Computed values

IGZO (InGaZnO₄), recoil event initiated on the oxygen sublattice, layered Ga/Zn-ordered structure (b < a < c), PKA bonded to 2 Ga and 2 Zn, 182-atom supercell at 0 K, recoil along [0.54 1 0.46], 52° from aiming at a bonded neighbour, passing 1.1 Å from the In atom 4.6 Å ahead, one trajectory after a 14.3 eV recoil by r²SCAN molecular dynamics (remark: may be off, as a trajectory didn't conserve energy well; may depend on the k-points and the cell's size) → potential energy over the perfect crystal's (at 2.57 fs) 0.71 eV, potential energy over the perfect crystal's (at 4.29 fs) 1.76 eV, potential energy over the perfect crystal's (at 6.03 fs) 2.86 eV, potential energy over the perfect crystal's (at 8.78 fs) 3.82 eV, potential energy over the perfect crystal's (at 12.74 fs) 4.59 eV, potential energy over the perfect crystal's (at 19.26 fs) 6.67 eV